DFT results

formula & system & method & remark & result \\
\hline
interstitial H near the interface of pseudomorphic Ge on Si(001) & 7.3 Å into the Ge from interface 1, bonded to 2 Ge at charge +1, bonded to 1 Ge at charge -1 & r²SCAN & one site in one model; one charge is only metastable; the same calculation in HSE06 missed its lab check & transition level above valence band of Ge (+1/-1) -0.17 eV \\
Al in the Ge dangling-bond site backed by two Ge and one O, near the interface between GeO2 and Ge(001) & 0.8 Å into the Ge from interface 1 & HSE & one site in one model; one charge is only metastable; the defect moves or rebonds away from this site; a nearby site is lower; a lower state of another sort isn't counted; this method missed its lab check & transition level above valence band of Ge (0/-1) -0.26 eV \\
a Ge vacancy near the interface of Al2O3 on Ge(001) & 4.7 Å into the Ge from interface 1, the upper (001) face of Ge against Al2O3, at a site bonded to 4 Ge & TASK & one site in one model; a metastable level in HSE06; not converged with the cell's size; the same calculation in HSE06 missed its lab check & transition level above valence band of Ge (0/-1) 0.06 eV \\
a Ge dangling bond (backed by two Ge and one O) with added SH near the interface of HfO2 on Ge(001) & 0.3 Å into the Ge from interface 2, the lower (001) face of Ge against HfO2 & TASK & one site in one model; one charge is only metastable; a lower structure may be missing; a nearby site is lower; a lower state of another sort isn't counted; the same calculation in HSE06 missed its lab check & transition level above valence band of Ge (+1/0) -1.02 eV \\